First-principles data

Formula	Case	Functional	Remark	Result
Pca2₁ HfO2 with 18.8% Ga on cation sites, compensated by vacancies on 4.69% of O sites	zero external stress, random alloy modelled by one Hf26Ga6O61 SQS	HSE06 hybrid DFT	not checked against measurements	calculated band gap (counting any defect levels) 5.39 eV
monoclinic (P21/c) HfO2 with Al on 6.25% of the cation sites and Ta on 6.25% of the cation sites	stress-free, one quasi-random Hf28Al2Ta2O64 cell	r2SCAN meta-GGA	not checked against measurements	calculated band gap (counting any defect levels) 4.13 eV
monoclinic (P21/c) Hf0.5Zr0.5O2 with Ba on 3.12% of the cation sites and compensating vacancies on 1.56% of the O sites	clamped to the polar phase's (111) plane at +2% biaxial strain, in its own lowest orientation, one quasi-random Zr16Hf15BaO63 cell	HSE06 on r2SCAN+rVV10 geometries	not checked against measurements	calculated band gap (counting any defect levels) 5.38 eV
polar orthorhombic (Pca21) Hf0.5Zr0.5O2 with Ca on 3.12% of the cation sites and compensating vacancies on 1.56% of the O sites	(111) film at +2% biaxial strain, one quasi-random Zr16Hf15CaO63 cell, lowest unconstrained path found for polarization reversal in 32 formula units	HSE06 on r2SCAN+rVV10 geometries	-	calculated band gap (at the transition state) 5.56 eV
tetragonal P42/nmc HfO2 with Al substituting 6.25% of the cation sites and F substituting 3.12% of the anion sites	zero external stress, random alloy modelled by one Hf30Al2O62F2 SQS	r2SCAN+rVV10	not checked against measurements	calculated band gap (counting any defect levels) 4.99 eV
a (001) superlattice of rock-salt MgO and BeO	3 and 1 cation planes in turn, stress-free, space group P21	HSE06 on r2SCAN+rVV10 geometries	not checked against measurements; functionals give different space groups	calculated band gap 6.35 eV
wurtzite GaN with In on 16.7% of the cation sites	(0001) film at -1% biaxial strain, one quasi-random Ga40In8N48 cell	DFT-LDA	the same calculation in HSE06 missed its lab check	calculated band gap (counting any defect levels) 1.56 eV
La–Si co-doped polar o-phase Hf0.5Zr0.5O2 (Pca2_1) with La on 12.5% and Si on 6.25% of cation sites, compensated by vacancies on 3.12% of O sites	zero external stress, random alloy modelled by one Hf13Zr13La4Si2O62 SQS	HSE06 on r2SCAN+rVV10 geometries	not checked against measurements	calculated band gap (counting any defect levels) 5.31 eV
Pca2₁ ZrO2 with 3.12% Sr on cation sites, compensated by vacancies on 1.56% of O sites	(111)-oriented film at -2% epitaxial strain, biaxial, one Zr31SrO63 special quasirandom structure, uniform switching through the t-phase	HSE06 on r2SCAN+rVV10 geometries	-	calculated band gap (at the transition state) 5.12 eV
wurtzite GaN with Mg on 8.33% of the cation sites and Ti on 8.33% of the cation sites	stress-free, one quasi-random Ga40Mg4Ti4N48 cell, uniform polarization reversal through the layered hexagonal structure	HSE06 on r2SCAN+rVV10 geometries	-	calculated band gap (at the transition state) 2.72 eV
Pca2₁ ZrO2 with 3.12% Ba on cation sites, compensated by vacancies on 1.56% of O sites	0% biaxial strain relative to the polar phase's (111) plane, lowest-energy orientation for this phase, one Zr31BaO63 SQS cell	HSE06 on r2SCAN+rVV10 geometries	not checked against measurements	calculated band gap (counting any defect levels) 5.29 eV
polar orthorhombic (Pca21) HfO2 with Y on 6.25% of the cation sites and Ta on 6.25% of the cation sites	stress-free, one quasi-random Hf28Y2Ta2O64 cell, uniform polarization reversal with the polar and spacer layers swapping roles	HSE06 on r2SCAN+rVV10 geometries	another path to the same state is lower	calculated band gap (at the transition state) 5.83 eV
anatase TiO2 with 4 Sc for Ti and 4 Sb for Ti in 8 formula units	lowest arrangement found, stress-free, space group I-4m2	DFT (PBEsol)	not checked against measurements	calculated band gap 2.76 eV
Pca2₁ ZrO2 with 6.25% Gd on cation sites, compensated by vacancies on 1.56% of O sites	(001)-oriented film at -3% biaxial strain, single Zr30Gd2O63 special quasirandom structure	HSE06 on r2SCAN+rVV10 geometries	not checked against measurements; 4f levels left out	calculated band gap (counting any defect levels) 5.16 eV
(Ga, Ta) co-doped anatase TiO2 (1 Ga_Ti + 1 Ta_Ti in 16 f.u.)	lowest-energy config. found, stress = 0, s.g. Pmm2	HSE06 on r2SCAN+rVV10 geometries	not checked against measurements	calculated band gap 3.76 eV
monoclinic Hf0.5Zr0.5O2, space group P21/c, doped with lanthanum (12.5% of cation sites) and containing 3.12% compensating oxygen vacancies	zero external stress, random alloy modelled by one Hf14Zr14La4O62 SQS	HSE06 hybrid DFT	not checked against measurements	calculated band gap (counting any defect levels) 5.24 eV